Simulation summary

Within rev-vdW-DF2, the loss of one I atom from adsorbed MoOI2 to the Mo(321) surface, leaving MoOI* and I* (remark: this method missed its lab check; a bond is so stretched that an adsorbate may be little more than its pieces) is found to have an activation energy from the adsorbed reactant of 0.06 eV. the reaction Ru(CH3)Cp(CO)* → RuCp(CO)* + CH3* on Ru(0001) was studied in r²SCAN+rVV10//rev-vdW-DF2 (remark: the same calculation in rev-vdW-DF2 missed its lab check), where its activation energy from the adsorbed reactant equals 0.07 eV.